When one CH4 molecule in amorphous TiSi2O6 (at one cell's lowest site, centred 3.2 Å from the nearest atom of the undisturbed glass, closest contact H to O 2.72 Å, at rest) is calculated with r2SCAN+rVV10 (remark: a learned potential made the glass), the 13th highest harmonic frequency of the guest (host atoms fixed) is 110 cm-1, the 14th highest harmonic frequency of the guest (host atoms fixed) is 100 cm-1 and the 15th highest harmonic frequency of the guest (host atoms fixed) is 70 cm-1.